{"compound": "rhombohedral yttrium oxyfluoride", "space_group": "R-3m, rhombohedral", "system": "substitutional Sb impurity at the Y site", "method": "DD-RSH-CAM", "remark": "a further charge may be stable", "upper limit of the stable charge-state range [e]": 2, "lowest stable charge state q [e]": 0.00}
{"compound": "Si2ON2 (disilicon dinitride oxide)", "space_group": "Cmc2_1, orthorhombic", "system": "substitutional B impurity at the O site", "method": "HSE06", "remark": "a further charge may be stable", "upper limit of the stable charge-state range [e]": 3, "lowest stable charge state q [e]": -2}
{"compound": "rutile germanium oxide", "system": "substitutional S impurity at the O site", "method": "DD-RSH-CAM", "upper limit of the stable charge-state range [e]": 2, "lowest stable charge state q [e]": 0.00}
{"compound": "WO3", "space_group": "P21/c", "system": "interstitial F", "method": "HSE06", "remark": "a lower state may be missing; the guest may have taken a host atom's site; this method missed its lab check", "upper limit of the stable charge-state range [e]": 3}
{"compound": "CuAu-ordered AlAs2Ga", "system": "interstitial Ag, an ordered alloy", "method": "DD-RSH-CAM", "remark": "a lower state may be missing; this method missed its lab check", "upper limit of the stable charge-state range [e]": 1}
{"compound": "zircon (ZrSiO4)", "system": "substitutional Sb impurity at the Zr site", "method": "HSE06", "remark": "a further charge may be stable; this method missed its lab check", "upper limit of the stable charge-state range [e]": 1, "lowest stable charge state q [e]": -1}
{"compound": "AsIn4P3", "space_group": "P-43m, cubic", "system": "substitutional Se impurity at the P site, an ordered alloy", "method": "r2SCAN+rVV10 with HSE06 band edges", "remark": "this method missed its lab check", "upper limit of the stable charge-state range [e]": 1, "lowest stable charge state q [e]": 0.00}
{"compound": "wurtzite CdSe", "space_group": "P63mc", "system": "Si on Se's site", "method": "DD-RSH-CAM", "remark": "a further charge may be stable", "upper limit of the stable charge-state range [e]": 4, "lowest stable charge state q [e]": -1}